With r2SCAN+U, we obtain for IrNiO4 (Cmmm, no. 65) a Fermi-level DOS including spin-orbit effects of 0.08 per eV per atom.
With r²SCAN, we obtain for Al2O9Sr3Zr (P-3m1, no. 164) a Curie temp. of 169 K.
Calculations on BiAlS3 (P21/c) with r2SCAN with spin–orbit coupling yield an intrinsic Seebeck coefficient along the second most conductive axis at 900 K of 95 uV/K.
Calculations on BiCu2NpO2S2 (P4mm, no. 99) with r²SCAN yield a m(Np) of 3.35 Bohr magnetons.